H atom loss from gaseous InH(NH2)2 to form In(NH2)2 / B2GP-PLYP-D3(BJ)//ωB97X-D3(BJ) (remark: not checked against measurements) / bond dissociation energy at 0 K: 2.94 eV
O atom loss from gaseous TaO2Cl to form TaOCl / B2GP-PLYP-D3(BJ)//ωB97X-D3(BJ) (remark: not checked against measurements; a ground state's spin is unsure; lacks the spin-orbit correction) / bond dissociation energy at 0 K: 7.12 eV
the gas-phase dissociation GaMe(NCO) → GaMe + NCO / r2SCAN-D4//ωB97X-D3(BJ) (remark: not checked against measurements) / bond dissociation energy at 0 K: 3.02 eV
dissociation of gaseous BCl2(NSi2H6) into BCl2 and NSi2H6 / PBE0-D3(BJ)//ωB97X-D3(BJ) (remark: not checked against measurements) / bond dissociation energy at 0 K: 5.66 eV